First-principles data

Q: What does RPBE give for a Ge dangling bond backed by two Ge atoms and one Si atom near the interface of SiO2 on Si0.25Ge0.75(001) at its own lattice constant (0.5 Å into the Si0.25Ge0.75 from interface 2, total charge 0, reaction: Ge• + H2O → Ge-OH + H) (remark: one path at one site in one model; the released atom ends up bonded, not free; not checked against measurements)?
A: The energy of the initial state with respect to the neutral dangling bond plus free H2O is 0.36 eV, the transition-state energy relative to the isolated neutral dangling bond and gas-phase H2O is 1.67 eV and the EFS relative to neutral DB + H2O(g) is 1.03 eV.

Q: What does r2SCAN+rVV10 give for a threefold-coordinated Si atom (O_3≡Si•) near the interface of SiO2 on Si(001) (model 2) (2.6 Å into the amorphous SiO2 from interface 1, total charge 0, reaction: Si• + H2O → Si-OH + H) (remark: one path at one site in one model; not checked against measurements)?
A: The energy of the initial state with respect to the neutral dangling bond plus free H2O is -0.47 eV, the transition-state energy relative to the isolated neutral dangling bond and gas-phase H2O is 0.52 eV and the EFS relative to neutral DB + H2O(g) is -0.87 eV.

Q: What does HSE06 hybrid DFT give for Si dangling bond with two Si and one O back bonds near the Si(001)/Al2O3 interface (0.6 Å into the Si from interface 2, the lower (001) face of Si against Al2O3, total charge 0, reaction: Si• + H2O → Si-OH + H) (remark: one path at one site in one model; the molecule starts bonded to another atom; the released atom ends up bonded, not free; an end point may not be fully relaxed; not checked against measurements)?
A: The energy of the initial state with respect to the neutral dangling bond plus free H2O is -0.89 eV.

Task: estimate the LC-ωPBE result for a threefold-coordinated Ge with two O and one Ge neighbours and an unpaired dangling bond, near the GeO2/Ge(001) interface (model 2) (1.1 Å into the amorphous GeO2 from interface 1, total charge 0, reaction: Ge• + H2O → Ge-OH + H) (remark: one path at one site in one model; the released atom ends up bonded, not free; an end point may not be fully relaxed; may include a change elsewhere in the stack; the path dips below its start; not checked against measurements).
Answer: energy of the initial state with respect to the neutral dangling bond plus free H2O 0.13 eV

Q: What does HSE06 hybrid DFT give for a Si dangling bond (backed by two Si and one Ge, a model of the Pb1 centre) near the interface of SiO2 on pseudomorphic Si0.75Ge0.25(001) with the in-plane lattice constant of Si (1.0 Å into the Si0.75Ge0.25 from interface 1, total charge 0, reaction: Si• + H2O → Si-OH + H) (remark: one path at one site in one model; the released atom ends up bonded, not free; not checked against measurements)?
A: The energy of the initial state with respect to the neutral dangling bond plus free H2O is -0.12 eV, the transition-state energy relative to the isolated neutral dangling bond and gas-phase H2O is 1.90 eV and the EFS relative to neutral DB + H2O(g) is -0.04 eV.

Q: What does RPBE give for a Si DB backed by three O atoms near the Si0.5Ge0.5(001)/SiO2 interface, Si0.5Ge0.5 strained to Si (3.6 Å into the amorphous SiO2 from interface 2, total charge 0, reaction: Si• + H2O → Si-OH + H) (remark: one path at one site in one model; an end point may not be fully relaxed; the path dips below its start; not checked against measurements)?
A: The energy of the initial state with respect to the neutral dangling bond plus free H2O is -0.01 eV.

Q: What does LC-ωPBE give for a Si3≡Si• dangling bond near the HfO2/Si(001) interface (0.7 Å into the Si from interface 2, the lower (001) face of Si against HfO2, total charge 0, reaction: Si• + H2O → Si-OH + H) (remark: one path at one site in one model; the molecule starts bonded to another atom; the released atom ends up bonded, not free; an end point may not be fully relaxed; not checked against measurements)?
A: The energy of the initial state with respect to the neutral dangling bond plus free H2O is -0.63 eV.